DFT results

Y4N3 (I4/mmm), (100) surface, 4.9 Å film / SOGGA / density of states within about 0.2 eV of the Fermi energy: 0.724 states/eV per atom
La8CuSn2 (P-1), (010) surface, 12.9 Å film / GGA-PBEsol / density of states within about 0.2 eV of the Fermi energy: 1.016 states/eV per atom
tetragonal MgYPd<sub>2</sub> (P4/mmm), (110) face, 9.5 Å thick film / r²SCAN / density of states within about 0.2 eV of the Fermi energy: 0.395 states/eV per atom
hexagonal ZrNiGa (P-62m) / GGA-PBEsol / density of states within about 0.2 eV of the Fermi energy: 0.399 states/eV per atom
VNi, (110)-oriented slab, film thickness ~9 Å, {100}-oriented with respect to the parent cubic axes, Pt in place of the outermost Ni / r²SCAN / density of states within about 0.2 eV of the Fermi energy: 1.117 states/eV per atom
LaAg<sub>2</sub>Zn<sub>2</sub>, (100)-oriented slab, ~8 Å thick, indexed on the ordered crystal's axes, outermost Ag replaced by Au / HISS / density of states within about 0.2 eV of the Fermi energy: 0.450 states/eV per atom
ScCuB (Cmcm), (100) surface, 5.1 Å film / r2SCAN+D3(BJ)-ATM (remark: doubtful) / density of states within about 0.2 eV of the Fermi energy: 0.550 states/eV per atom
tetragonal YbCuAs<sub>2</sub> (P4/nmm), (100) face, 5.8 Å thick film / HSE / density of states within about 0.2 eV of the Fermi energy: 0.673 states/eV per atom
tetragonal MgHf<sub>4</sub>In<sub>5</sub> (P4/mmm) / GGA-PBEsol / density of states within about 0.2 eV of the Fermi energy: 0.540 states/eV per atom
orthorhombic ordered Ba<sub>0.75</sub>Sr<sub>0.25</sub> (Cmcm), (001) face, 3.4 Å thick film / GGA-PBEsol / density of states within about 0.2 eV of the Fermi energy: 3.319 states/eV per atom
tetragonal Ag<sub>2</sub>Cu<sub>3</sub> (P4/mmm), (100) face, 4.2 Å thick film / HSE / density of states within about 0.2 eV of the Fermi energy: 0.232 states/eV per atom
tetragonal SrRhGe<sub>3</sub> (I4mm), (100) face, 4.4 Å thick film / r2SCAN+SOC / density of states within about 0.2 eV of the Fermi energy: 0.616 states/eV per atom
hexagonal La<sub>6</sub>InSn<sub>2</sub> (P-62m) / SG4 / density of states within about 0.2 eV of the Fermi energy: 1.462 states/eV per atom
Cr3Pd7 (C2/m), (110) surface, 14.9 Å film / vdW-DF2 (remark: not the ground state) / density of states within about 0.2 eV of the Fermi energy: 1.168 states/eV per atom / near-E<sub>F</sub> spin polarization: 65.55 % / highest spin moment of any atom: 3.433 μ_B
monoclinic Fe<sub>2</sub>IrRh<sub>6</sub> (C2/m), (100) face, 12.4 Å thick film / HSEsol / density of states within about 0.2 eV of the Fermi energy: 0.713 states/eV per atom / near-E<sub>F</sub> spin polarization: -2.84 % / highest spin moment of any atom: 3.624 μ_B
GdPdAl, (10-10)-oriented slab, approximately 12 Å thick, with Y on the outermost Gd sites / GGA-PBEsol / density of states within about 0.2 eV of the Fermi energy: 0.756 states/eV per atom / near-E<sub>F</sub> spin polarization: 2.34 % / highest spin moment of any atom: 6.995 μ_B
tetragonal Ta<sub>2</sub>Ru (I4/mmm), (001) face, 9.7 Å thick film / HSE / density of states within about 0.2 eV of the Fermi energy: 1.122 states/eV per atom
Pd<sub>2</sub>AgCu<sub>3</sub>, (101)-oriented slab, ≈8-Å-thick layer, film plane {310} in the underlying cubic frame / HSE / density of states within about 0.2 eV of the Fermi energy: 0.202 states/eV per atom
Ta4WC5 (C2/m) / HSE / density of states within about 0.2 eV of the Fermi energy: 0.264 states/eV per atom
MgSnP, (100)-oriented slab, ~9 Å thick, indexed on the ordered crystal's axes, outermost Mg replaced by In / mTASK (remark: doubtful) / density of states within about 0.2 eV of the Fermi energy: 0.541 states/eV per atom
monoclinic Cu<sub>2</sub>RhSe<sub>4</sub> (P2/m), (001) face, 11.4 Å thick film / GGA-PBEsol / density of states within about 0.2 eV of the Fermi energy: 0.372 states/eV per atom
VNi2Ge (P21/m) / r²SCAN / density of states within about 0.2 eV of the Fermi energy: 0.682 states/eV per atom
tetragonal MnPdGa<sub>2</sub> (P4/mmm), (110) face, 3.9 Å thick film / HSE / density of states within about 0.2 eV of the Fermi energy: 0.389 states/eV per atom / near-E<sub>F</sub> spin polarization: -20.01 % / highest spin moment of any atom: 4.113 μ_B
tetragonal MgLaZnIn<sub>2</sub> (I-4m2), (100) face, 6.7 Å thick film / r2SCAN+rVV10 / density of states within about 0.2 eV of the Fermi energy: 0.618 states/eV per atom
monoclinic HfSnSe<sub>2</sub>Te<sub>2</sub> (C2/m), (100) face, 6.2 Å thick film / r²SCAN / density of states within about 0.2 eV of the Fermi energy: 0.224 states/eV per atom
tetragonal Fe<sub>4</sub>Co<sub>3</sub>PtNi<sub>2</sub> (P4mm) / r²SCAN / density of states within about 0.2 eV of the Fermi energy: 0.687 states/eV per atom / near-E<sub>F</sub> spin polarization: -60.76 % / highest spin moment of any atom: 3.142 μ_B
tetragonal V<sub>2</sub>Pd<sub>3</sub> (I4/mmm) / LDA / density of states within about 0.2 eV of the Fermi energy: 0.985 states/eV per atom
orthorhombic Pd<sub>5</sub>Sn (Cmmm) / rev-vdW-DF2 / density of states within about 0.2 eV of the Fermi energy: 0.696 states/eV per atom
tetragonal MnAl<sub>3</sub> (P4<sub>2</sub>/mnm), (100) face, 9.3 Å thick film / r²SCAN (remark: doubtful) / density of states within about 0.2 eV of the Fermi energy: 0.463 states/eV per atom / near-E<sub>F</sub> spin polarization: -0.48 % / highest spin moment of any atom: 3.831 μ_B
VCu<sub>2</sub>, (101)-oriented slab, ≈10-Å-thick layer, film plane {331} in the underlying cubic frame / optPBE-vdW / density of states within about 0.2 eV of the Fermi energy: 0.954 states/eV per atom
cubic TaV<sub>2</sub>Ru (F-43m), (110) face, 6.5 Å thick film / r2SCAN+SOC / density of states within about 0.2 eV of the Fermi energy: 1.119 states/eV per atom
NbFe2In (Fm-3m), (110) surface, 8.6 Å film / MS-PBEl / density of states within about 0.2 eV of the Fermi energy: 0.929 states/eV per atom / near-E<sub>F</sub> spin polarization: -24.63 % / highest spin moment of any atom: 2.317 μ_B